Cu3Zn (C2/m), neutral Cu vacancy (site 2 of 3), 32-atom cell, Zn-rich | r2SCAN | defect formation enthalpy ΔHf: 0.84 eV
NaO8Rb3Ru2 (P-3m1), neutral native rubidium interstitial (Rb_i), 28-atom cell, from the pure elements | r2SCAN | defect formation enthalpy ΔHf: 2.04 eV
BaCa3Al8 (P3m1), neutral Ca-on-Al antisite (site 2 of 4), 36-atom cell, from the pure elements | r2SCAN+SOC (remark: doubtful: it includes the strain energy of another functional's geometry) | defect formation enthalpy ΔHf: 0.81 eV
ScCu2Al (Fm-3m), neutral Cu-on-Al antisite, 32-atom cell, from the pure elements | WC (remark: doubtful: it includes the strain energy of another functional's geometry) | defect formation enthalpy ΔHf: 1.34 eV
H2KN (P2_12_12), neutral hydrogen vacancy (V_H), 32-atom cell, from the pure elements | r2SCAN | defect formation enthalpy ΔHf: 2.27 eV
Pt2SSe5Ta (Cm), neutral selenium vacancy (V_Se) (site 1 of 5), 36-atom cell, from the pure elements | LDA (remark: doubtful: it includes the strain energy of another functional's geometry) | defect formation enthalpy ΔHf: 0.83 eV
AsGa7P6 (R3), neutral phosphorus vacancy (V_P) (site 2 of 2), 28-atom cell, from the pure elements | r2SCAN+D3(BJ) (remark: doubtful: it includes the strain energy of another functional's geometry) | defect formation enthalpy ΔHf: 4.18 eV
Co2FePt (P4/mmm), neutral cobalt-on-iron antisite (Co_Fe), 32-atom cell, from the pure elements | PBEsol | defect formation enthalpy ΔHf: 0.17 eV
AlRuZr (P31m), neutral aluminum vacancy (V_Al), 27-atom cell, from the pure elements | HSE06 (remark: doubtful: it includes the strain energy of another functional's geometry) | defect formation enthalpy ΔHf: 3.02 eV
CoCrRh2 (I4/mmm), neutral rhodium-on-chromium antisite (Rh_Cr), 32-atom cell, from the pure elements | PBEsol (remark: doubtful) | defect formation enthalpy ΔHf: 0.15 eV
Zr2TaS6, neutral Zr vacancy in a sheet, 27-atom cell, from the pure elements | mBEEF (remark: doubtful: it includes the strain energy of another functional's geometry) | defect formation enthalpy ΔHf: 6.15 eV
Cu4MgPt (F-43m), neutral platinum vacancy (V_Pt), 24-atom cell, from the pure elements | BEEF-vdW | defect formation enthalpy ΔHf: 2.06 eV
MoRh2W (Pmm2), neutral rhodium-on-molybdenum antisite (Rh_Mo), 32-atom cell, from the pure elements | PBEsol | defect formation enthalpy ΔHf: -0.29 eV
Y3Zn (P4/mmm), neutral interstitial oxygen atom (O_i), 32-atom cell, Y-rich | vdW-DF2 (remark: doubtful: it includes the strain energy of another functional's geometry) | defect formation enthalpy ΔHf: -6.30 eV
Al3Ir2La (Cmcm), neutral native aluminum interstitial (Al_i), 24-atom cell, from the pure elements | PET-MAD-S 1.6 (machine-learned potential) | defect formation enthalpy ΔHf: 1.97 eV
MgLaNi2Si2 (P-3m1), neutral Mg-on-La antisite, 24-atom cell, from the pure elements | HSE06 (remark: doubtful: it includes the strain energy of another functional's geometry) | defect formation enthalpy ΔHf: 2.59 eV
CoPTa4 (P4/mcc), neutral cobalt vacancy (V_Co), 24-atom cell, from the pure elements | PBEsol | defect formation enthalpy ΔHf: 3.25 eV
AlNaSe2 (C2/m), neutral aluminum vacancy (V_Al), 32-atom cell, from the pure elements | HSE06 | defect formation enthalpy ΔHf: 5.12 eV
Cd2Mg2Te5Zn (I-4m2), neutral tellurium vacancy (V_Te) (next to 4 Cd), 50-atom cell, from the pure elements | r2SCAN+D3(BJ)-ATM (remark: doubtful: it includes the strain energy of another functional's geometry) | defect formation enthalpy ΔHf: 2.95 eV
In3Sn (Pm-3m), neutral tin-on-indium antisite (Sn_In), 32-atom cell, In-rich | PBEsol (remark: doubtful) | defect formation enthalpy ΔHf: -0.16 eV
Ga2SeTe (P-1), neutral gallium vacancy (V_Ga) (site 2 of 4), 32-atom cell, from the pure elements | LDA (remark: doubtful: it includes the strain energy of another functional's geometry) | defect formation enthalpy ΔHf: 1.91 eV
Pt12Pd3Ga (P4/mmm), neutral Pd vacancy (site 2 of 2), 32-atom cell, from the pure elements | PET-MAD-S 1.6 (machine-learned potential) | defect formation enthalpy ΔHf: 0.85 eV
Pd4Sb4Zr3 (I-42m), neutral zirconium-on-antimony antisite (Zr_Sb) (site 1 of 2), 33-atom cell, from the pure elements | r2SCAN | defect formation enthalpy ΔHf: 3.67 eV
Hf3S10TaV (P3m1), neutral vanadium-on-hafnium antisite (site 1 of 3), 45-atom cell, from the pure elements | r2SCAN+D3(BJ) | defect formation enthalpy ΔHf: 2.65 eV
AsSe2, neutral selenium vacancy (V_Se) (next to 1 As) in a sheet, 30-atom cell, Se-rich | PBEsol | defect formation enthalpy ΔHf: 1.04 eV
AsSU (I4/mmm), neutral sulfur vacancy (V_S), 30-atom cell, from the pure elements | PBEsol | defect formation enthalpy ΔHf: 4.54 eV
ZrTiNbN3 (C2/c), neutral Zr-on-Nb antisite, 36-atom cell, from the pure elements | vdW-DF (remark: doubtful: it includes the strain energy of another functional's geometry) | defect formation enthalpy ΔHf: -1.24 eV
BRh2Zn (P2_1/m), neutral zinc vacancy (V_Zn), 32-atom cell, from the pure elements | r2SCAN+SOC (remark: doubtful: it includes the strain energy of another functional's geometry) | defect formation enthalpy ΔHf: 2.00 eV
B6MoZr2 (P6/mmm), neutral native boron interstitial (B_i), 27-atom cell, from the pure elements | optB86b-vdW (remark: doubtful: it includes the strain energy of another functional's geometry) | defect formation enthalpy ΔHf: 3.95 eV
Ba2CaSr (F-43m), neutral barium-on-calcium antisite (Ba_Ca), 32-atom cell, from the pure elements | r2SCAN | defect formation enthalpy ΔHf: 0.10 eV
MgCdZnSe3 (P3m1), neutral Se vacancy (next to 3 Cd and 1 Zn), 48-atom cell, from the pure elements | PBEsol | defect formation enthalpy ΔHf: 2.61 eV
IrAl5 (I4/mcm), neutral H interstitial, 24-atom cell, Ir-rich | HSE06 (remark: doubtful: it includes the strain energy of another functional's geometry) | defect formation enthalpy ΔHf: 0.10 eV